We ran HSE06 on a lithium-for-lead substitution (Li_Pb) in rock-salt PbSe (each chemical potential set to the energy per atom of the pure element) (remark: not checked against measurements) and found that its formation energy with the Fermi level at midgap is -0.95 eV, its stable charge state q at midgap EF is -1 e and its formation energy E_f of the defect with charge -1 for a Fermi level at the top of the valence band is -0.59 eV.

We ran r2SCAN on r2SCAN+rVV10 geometries on reacted SiCl4 (split into Cl3Si (on Hf and O) and Cl (with no bond to the surface)) on hydroxylated monoclinic HfO2(-111), with 2.3 terminal OH, 2.3 bridging OH and 2.3 H2O per nm² (coverage 0.76 per nm²) (remark: other products may be lower) and found that its adsorbate-induced VL shift vs. the surface before adsorption is 1.33 eV.

When Au on Al's site in α-Al2O3 [R-3c] (net spin 1 μB at charge +1 and 2 μB at charge 0) is calculated with HSE06 (remark: such energies were too low in their lab check), the classical (Franck-Condon) emission energy for radiative electron capture at charge +1 is 4.14 eV, the vertical absorption energy for exciting an electron from the defect at charge 0 to the conduction band is 6.94 eV, the vertical PL energy, valence band hole captured by the defect at q = 0 is 1.17 eV and the vertical hole photoionization energy of the defect in charge state +1 is 3.97 eV.

We ran optB88-vdW//rev-vdW-DF2 on the surface reaction SiCl4(ad) → SiCl3(ad) + Cl(ad) on the Si termination of tetragonal WSi2(112) in the presence of preadsorbed Si (14.5 atoms per nm²) (in-plane cell area 1.24 nm²) (remark: the same calculation in rev-vdW-DF2 missed its lab check on clean surfaces' barriers; the search may have missed a lower arrangement of the layer; the saddle is mainly another motion than the bond's breaking; the clean surface's value is doubtful; it binds differently on the clean surface) and found that its coverage-induced shift of the transition-state energy from its clean-surface value, both relative to the gas phase is 0.00 eV.

When an O atom (bonded to H and C) of intact adsorbed HCOOH on bare, unpassivated (110) In0.5Ga0.5As (areal coverage of 0.69 per square nanometer) is calculated with PBEsol ΔSCF on r2SCAN+rVV10 geometries (remark: not checked against measurements; the alloy is an ordered stand-in; less sure, as electrons probably drifted into a level that the hole pulls down), the binding-energy shift ΔEb of the O 1s photoemission peak, taking O attached to both H and C in gas-phase HCOOH as zero is -1.92 eV.

We ran HSE06 on r2SCAN geometries on an O atom (bonded to 2 In and 1 Ga; to 3 Ga without the defect; 2.49 Å from the defect) at an O vacancy with one H 2.1 Å away (charge -1; as H on metal; the missing O was bonded to 3 Ga; the metals nearest to the vacant site are Ga at 1.7 Å, In at 1.7 Å, Ga at 2.7 Å, Ga at 3.3 Å and Ga at 3.4 Å) in amorphous oxide of In and Ga in the atomic ratio 1:1 (remark: such values missed their lab check; a learned potential made the glass; metals trap two of the electrons, and in HSE06 such forms are almost never as stable as charge +1; includes a lasting rearrangement of the glass) and found that its ¹⁷O QCC (C_Q) is -4.34 MHz.

We ran r2SCAN with half a core hole on an O atom (of a hydroxyl; neighbours In at 2.18 Å (which has 5 O), In at 2.26 Å (6 O), In at 2.26 Å (6 O); H at 1.032 Å; 1.03 Å from the defect) at interstitial H (charge +1; as a hydroxyl; nearest metals In at 2.4 Å, Zn at 2.5 Å, In at 2.6 Å, In at 2.7 Å and In at 3.0 Å) in amorphous indium gallium zinc oxide with an atomic ratio of In:Ga:Zn = 5:1:6 (1 eV line broadening, absolute energy scale set by the measured peak of ZnO) (remark: not checked against measurements; a learned potential made the glass) and found that its absolute height of the 1st of 3 peaks in the oxygen K-edge absorption spectrum is 0.57 Mb, its σ_peak (O K-edge, 2nd of 3 peaks) is 0.62 Mb and its O K-edge absorption cross section at the 3rd of 3 peaks is 1.29 Mb.

When the band of the O-Si stretch of Si bonded to three C and O (one mode per cell) at the reacting site after the step SiMe3(NMe2) → SiMe3* + NMe2* on bare MgO(100) (1.4 nm² cell) is calculated with HSE06-D3(BJ) (remark: not checked against measurements; the product may have lower forms), the surface-normal component of the infrared intensity per cell is 32 km/mol.